[PET-OMAD-S (machine-learned potential)] GeSeSn4Te4 (Cm, monoclinic), neutral tin vacancy (site 3 of 4), 30 atoms per supercell, pure elements as reference: energy of formation = 0.62 eV
[MACE-MPA-0 (machine-learned potential)] AgTa2 (Cmmm, orthorhombic), neutral tantalum vacancy (14-fold site), 36-atom simulation cell, Ag-rich chemical potentials: energy of formation = 2.00 eV
[DFT-LDA] AlInO3 (P63/mmc, hexagonal), neutral aluminum vacancy, 30 atoms per supercell, pure elements as reference (remark: doubtful: it includes the strain energy of another functional's geometry): energy of formation = 12.57 eV
[DFT (PBEsol)] Al4NiTi (Amm2, orthorhombic), neutral antisite aluminum on the nickel sublattice, 36 atoms per supercell, pure elements as reference: energy of formation = 0.79 eV
[DFT (PBEsol)] C3Si2Sn (P3m1, trigonal), neutral antisite silicon on the tin sublattice, 54 atoms per supercell, pure elements as reference: energy of formation = -2.73 eV
[DFT (PBEsol)] α-germanium telluride (R3m, rhombohedral), neutral tellurium vacancy, 32-atom simulation cell, Te-rich chemical potentials: energy of formation = 2.16 eV
[DFT (PBE)] ordered Ta0.5Nb0.5N (Pm, monoclinic), neutral nitrogen vacancy (next to 5 Ta), 24 atoms per supercell, pure elements as reference: energy of formation = 3.29 eV
[DFT (PBEsol)] MgCoGeO4 (Imma), neutral O vacancy (next to 1 Co, 1 Ge and 2 Mg), 28-atom cell, from the pure elements: energy of formation = 4.67 eV
[DFT (PBEsol)] ScAlN2 (P4/mmm), neutral Sc vacancy, 32-atom cell, from the pure elements: energy of formation = 9.26 eV
[PBE+D3(BJ)] AlGaLi2Te4 (I-4, tetragonal), neutral aluminum vacancy, 32 atoms per supercell, pure elements as reference (remark: doubtful: it includes the strain energy of another functional's geometry): energy of formation = 3.18 eV
[PET-OMat-S (machine-learned potential)] AsMg3P (Pmm2, orthorhombic), neutral antisite arsenic on the phosphorus sublattice, 30 atoms per supercell, pure elements as reference: energy of formation = 0.10 eV
[DFT-LDA] ordered GaSe0.25S0.75 (P3m1, trigonal), neutral antisite selenium on the sulfur sublattice (site 1 of 3), 32 atoms per supercell, pure elements as reference (remark: doubtful: it includes the strain energy of another functional's geometry): energy of formation = 0.46 eV